First-principles data

Nb10Si6C [P-31m] by PET-OMat-S (machine-learned potential) => enthalpy of formation -0.67 eV atom⁻¹
V6WNb [P4/mmm] by SevenNet-l3i5 (machine-learned potential) => enthalpy of formation -0.01 eV atom⁻¹
Fe4Co4SiGe3 [P-1] by PBEsol => enthalpy of formation -0.24 eV atom⁻¹
RuAuF6 [P-31c] by PBEsol => enthalpy of formation -1.36 eV atom⁻¹
CoNiCuAl [P4mm] by vdW-DF-cx (remark: doubtful: it includes the strain energy of another functional's geometry) => enthalpy of formation -0.13 eV atom⁻¹
ScSiSe3 [P-31m] by SCAN+rVV10 => enthalpy of formation -1.19 eV atom⁻¹
LaAu4Ge3 [P4/mmm] by BLYP (remark: doubtful: it includes the strain energy of another functional's geometry) => enthalpy of formation -0.21 eV atom⁻¹
Sn7S3SeTe3 [R3m] by HSE06 (remark: doubtful: it includes the strain energy of another functional's geometry) => enthalpy of formation -0.30 eV atom⁻¹
Ru3NiGa4 [R-3m] by PBEsol => enthalpy of formation -0.38 eV atom⁻¹
CsHgAlP2 [C2/m] by PBEsol => enthalpy of formation -0.28 eV atom⁻¹
Mg2ZnTe3 [Immm] by HSE06 (remark: doubtful: it includes the strain energy of another functional's geometry) => enthalpy of formation -0.72 eV atom⁻¹
NiSi2P3 [Cm] by OFR2 (remark: doubtful: it includes the strain energy of another functional's geometry) => enthalpy of formation -0.24 eV atom⁻¹
AgC4As3 [Ima2] by r2SCAN+D3(BJ) => enthalpy of formation 0.79 eV atom⁻¹
Ta5In3 [Cmmm] by HSE06 => enthalpy of formation 0.05 eV atom⁻¹
BaSCl [C2/m] by LDA => enthalpy of formation -2.29 eV atom⁻¹
BaPbTa2O6 [P4/mmm] by MACE-MPA-0 (machine-learned potential) => enthalpy of formation -2.62 eV atom⁻¹